First-principles data

With optB88-vdW//rev-vdW-DF2, we obtain for CHNC(ads) → CH(ads) + CN(ads) on Ru(0001) (remark: not checked against measurements) a ΔE_r (each adsorbed species calculated separately) of -0.93 eV.

Calculations on the reaction benzotriazole → C6H4N3* + H* (by N-H scission) on a-Al₂O₃ (7.2 OH/nm²) (simulation cell cross-section 1.11 nm²) with rev-vdW-DF2//r²SCAN+rVV10 (remark: not checked against measurements; one patch of a glass that a learned potential made; other bonds change too; the slab has a lower form) yield a final-state energy with products adsorbed, relative to reactants at infinite separation of -0.81 eV.

With PBE0-D3(BJ) on r²SCAN+rVV10 geometries, we obtain for the reaction Si-O + HCl → Si-Cl + H-O of one molecule with one Si-O bond in CH₂-bridged OSG (SiCOH) with CH₂ at 25% of the bridging sites (modeled as Si₃₂C₁₆O₄₈H₃₂) (minimum from a search over such bonds) (remark: the same calculation in r2SCAN+rVV10 missed its lab check on reaction energies; the glass is a bond-switching model) an energy change on reaction, starting from the free gas and the gas-free glass (negative when favoured) of 0.00 eV.

With RPBE//rev-vdW-DF2, we obtain for the surface dissociation step Al(CH₃)Cl₂* + * → Al(CH₃)Cl* + Cl* on Al/Ni-terminated NiAl(110) (remark: this method puts whole depositions too far uphill) a ΔE_r (each adsorbed species calculated separately) of 0.37 eV.

With r²SCAN+rVV10//rev-vdW-DF2, we obtain for H abstraction from adsorbed AlH₃(N(CH₃)₃), giving AlH₂(N(CH₃)₃)* + H*, on Al/Ir-terminated IrAl(110) (remark: this method puts whole depositions too far uphill; a bond is so stretched that an adsorbate may be little more than its pieces) a ΔE_r (each adsorbed species calculated separately) of -0.12 eV.

With rev-vdW-DF2, we obtain for TiNF₂* → TiF₂* + N* on TiN(100) (N/Ti-terminated) (remark: this method puts whole depositions too far uphill) a ΔE_r (each adsorbed species calculated separately) of 2.51 eV.

Calculations on MoOCl₄* + B* → MoOCl₃* + BCl* on Mo(110) with r²SCAN+rVV10//rev-vdW-DF2 (remark: this method puts whole depositions too far uphill) yield a ΔE_r (each adsorbed species calculated separately) of -0.24 eV.

With optB88-vdW//rev-vdW-DF2, we obtain for the surface dissociation step CH₃C(O)CC(CH₃)O* + * → CH₃CCC(CH₃)O* + O* on Al/Rh-terminated RhAl(110) (remark: not checked against measurements) a ΔE_r (each adsorbed species calculated separately) of -0.29 eV.

Calculations on the reaction Si-H* + SiH3Me → Si-SiH2Me* + H2 (SiH3Me = methylsilane) on H/Si₀.₅Ge₀.₅(100)-(2×1) (two H per dimer, one on each atom) (simulation cell cross-section 1.22 nm²) with ωB97M-V//r²SCAN+rVV10 (remark: not checked against measurements; one random arrangement of the alloy; other bonds change too) yield a final-state energy with products adsorbed, relative to reactants at infinite separation of -0.20 eV, a reaction energy including product desorption, relative to the separated reactants of -0.14 eV and a desorption energy of the gaseous by-product of 0.06 eV.

With RPBE//rev-vdW-DF2, we obtain for CH₂CH* → C₂H₂* + H* on the Si-terminated tetragonal WSi₂(112) surface (remark: not checked against measurements) a ΔE_r (each adsorbed species calculated separately) of 0.10 eV.

Calculations on the reaction Mo(MeCp)(CO)2(NO) → Mo(CO)2(NO)* + MeCp* (opening one of the surface's Si-Si bonds; Mo(MeCp)(CO)2(NO) = dicarbonyl(methylcyclopentadienyl)(nitrosyl)molybdenum) on H-terminated Si(100)-(2×1), one H per surface dimer atom (simulation cell cross-section 1.18 nm²) with optB88-vdW//r²SCAN+rVV10 (remark: not checked against measurements) yield a final-state energy with products adsorbed, relative to reactants at infinite separation of 1.50 eV.

Calculations on the fragmentation of adsorbed CHOH into CH and OH adspecies on Si-terminated TaSi₂(101̄2) with optB88-vdW//rev-vdW-DF2 (remark: not checked against measurements; the surface itself rearranges) yield a ΔE_r (each adsorbed species calculated separately) of -1.79 eV.

With optB88-vdW//rev-vdW-DF2, we obtain for CCHCH₂CH(O)CHC(a) → CCHCH(O)CH₂CC(a) + H(a) on the W(110) facet (remark: not checked against measurements) a ΔE_r (each adsorbed species calculated separately) of -0.87 eV.

With r²SCAN+rVV10//rev-vdW-DF2, we obtain for NH₂(a) → NH(a) + H(a) on the Rh(211) facet (remark: not checked against measurements; the slab's lower magnetic state isn't used) a ΔE_r (each adsorbed species calculated separately) of 0.14 eV.

With optB88-vdW//r²SCAN+rVV10, we obtain for the reaction O-[C6H11]* + HfCp(NMe2)3 → O-Hf(C5H5)(NMe2)2* + [C6H11]NMe2 (HfCp(NMe2)3 = (cyclopentadienyl)tris(dimethylamido)hafnium) at a full inhibitor layer of 3-hexyne (bound by hexyne + H* → C6H11*; 2.5 per nm²), less one molecule per cell, on amorphous HfO2 with 6.7 OH per nm² (1.19 nm² cell) (remark: not checked against measurements; one patch of a glass that a learned potential made) a final-state energy with products adsorbed, relative to reactants at infinite separation of -2.10 eV and a reaction energy including product desorption, relative to the separated reactants of -1.25 eV.

Calculations on RuHCl(CO)₃(a) + H(a) → RuCl(CO)₃(a) + H₂(a) on RuAl(100) (Al-terminated) with RPBE//rev-vdW-DF2 (remark: this method puts whole depositions too far uphill) yield a ΔE_r (each adsorbed species calculated separately) of 0.48 eV.

With rev-vdW-DF2, we obtain for the reaction SiH4* → SiH3* + H* on Si-terminated ZrSi2(021) (axes c < a < b) (remark: not checked against measurements) a ΔE_r (each adsorbed species calculated separately) of -1.35 eV.

Calculations on the reaction CH3N(CH2)CH2CH(CH3)O* → CH3CH(O)CH2N(CH2)CH2* + H* on Ni-terminated δ-Ni2Si(100) (axes b < a < c) with r²SCAN+rVV10//rev-vdW-DF2 (remark: not checked against measurements) yield a ΔE_r (each adsorbed species calculated separately) of 0.19 eV.

Calculations on the reaction O-[C3H9Si]* + MoCp2H2 → O-MoH(C5H5)2* + [C3H9Si]H (MoCp2H2 = bis(cyclopentadienyl)dihydridomolybdenum) at a full inhibitor layer of (dimethylamino)trimethylsilane (bound by SiMe3(NMe2) + H* → SiC3H9* + C2H7N; 2.8 per nm²) on a-SiO₂ (4.1 OH/nm²) (simulation cell cross-section 1.45 nm²) with r²SCAN+rVV10 (remark: not checked against measurements; one patch of a glass that a learned potential made; the slab has a lower form) yield a final-state energy with products adsorbed, relative to reactants at infinite separation of 1.34 eV and a reaction energy including product desorption, relative to the separated reactants of 0.79 eV.

Calculations on CHCHCCHO* + O* → CHCHCCO* + OH* on Cu(111) with RPBE//rev-vdW-DF2 (remark: not checked against measurements) yield a ΔE_r (each adsorbed species calculated separately) of -0.35 eV.

Calculations on the reaction Al(CH3)(Cp)* → Al(Cp)* + CH3* on Al-terminated Al3Ti(110) with r²SCAN+rVV10//rev-vdW-DF2 (remark: this method puts whole depositions too far uphill) yield a ΔE_r (each adsorbed species calculated separately) of 0.03 eV.

With r²SCAN+rVV10//rev-vdW-DF2, we obtain for surface decomposition of MoCl₃* to MoCl₂* + Cl* on the Si termination of Mo₃Si(110) (remark: this method puts whole depositions too far uphill) a ΔE_r (each adsorbed species calculated separately) of -0.02 eV.

Calculations on the reaction O-H* + MoCp2H2 → O-MoH(C5H5)2* + H2 (MoCp2H2 = bis(cyclopentadienyl)dihydridomolybdenum) on OH/NH-covered β-Si₃N₄(0001), with 6.0 OH nm⁻² and 6.0 NH nm⁻² (simulation cell cross-section 1.50 nm²) with ωB97M-V//r²SCAN+rVV10 (remark: not checked against measurements; the slab has a lower form) yield a final-state energy with products adsorbed, relative to reactants at infinite separation of -0.60 eV, a reaction energy including product desorption, relative to the separated reactants of -0.52 eV and a desorption energy of the gaseous by-product of 0.09 eV.

Calculations on the reaction O-H* + Hf(NO3)4 → O-Hf(NO3)3* + HNO3 on a-WO₃ with 4.1 OH/nm² (W native oxide model) (simulation cell cross-section 1.46 nm²) with optB88-vdW//r²SCAN+rVV10 (remark: not checked against measurements; one patch of a glass that a learned potential made; the path is probably at a poor site) yield a final-state energy with products adsorbed, relative to reactants at infinite separation of -1.23 eV, a reaction energy including product desorption, relative to the separated reactants of -1.02 eV and a desorption energy of the gaseous by-product of 0.21 eV.

Calculations on the surface reaction NH(ads) + O(ads) → OH(ads) + N(ads) on Si-terminated PtSi(011) (b < a < c setting) with r²SCAN+rVV10//rev-vdW-DF2 (remark: not checked against measurements; the surface itself rearranges) yield a ΔE_r (each adsorbed species calculated separately) of 0.21 eV.

With RPBE//rev-vdW-DF2, we obtain for Ir(C₂H₅)Cl₂* + H* → IrCl₂* + C₂H₆* on Ir(111) (remark: this method puts whole depositions too far uphill; a bond is so stretched that an adsorbate may be little more than its pieces) a ΔE_r (each adsorbed species calculated separately) of -0.37 eV.

With optB88-vdW//rev-vdW-DF2, we obtain for the fragmentation of adsorbed Al(C₂H₅)₃ into Al(C₂H₅)₂ and C₂H₅ adspecies on Al-terminated Al₃Ta(110) (remark: this method puts whole depositions too far uphill) a ΔE_r (each adsorbed species calculated separately) of 0.07 eV.

With RPBE//rev-vdW-DF2, we obtain for the NH₃* + F* -> NH₂* + HF* step on the Al-terminated θ-CuAl₂(001) slab (remark: not checked against measurements) a ΔE_r (each adsorbed species calculated separately) of 1.29 eV.

Calculations on the reaction RuH2(PF3)2* → RuH(PF3)2* + H* on Ru/Si-terminated CsCl-type RuSi(110) with r²SCAN+rVV10//rev-vdW-DF2 (remark: this method puts whole depositions too far uphill) yield a ΔE_r (each adsorbed species calculated separately) of 0.13 eV.

Calculations on the surface dissociation step CH₃N* + * → CH₃* + N* on Si/Ti-terminated Ti₅Si₃(0001) with optB88-vdW//rev-vdW-DF2 (remark: not checked against measurements; the program warned about an electronic state) yield a ΔE_r (each adsorbed species calculated separately) of -1.31 eV.

With rev-vdW-DF2//r²SCAN+rVV10, we obtain for the reaction EtOH → OEt* + H* (by O-H scission; EtOH = ethanol) on clean Co(0001) (simulation cell cross-section 0.84 nm²) (remark: not checked against measurements) a final-state energy with products adsorbed, relative to reactants at infinite separation of -1.30 eV.

With RPBE//r²SCAN+rVV10, we obtain for the etch step *NbBr4 + *Br → NbBr5(g) (the Nb is an adatom, and takes Br from the terrace) on Nb(110) with 3.3 Br per nm² on its terrace (1.23 nm² cell) (remark: not checked against measurements; its electronic state is in doubt) an E(adsorbed product, lowest form found) − E(reactant state) of 0.35 eV and a desorption energy of the gaseous product from its lowest adsorbed form found of 3.89 eV.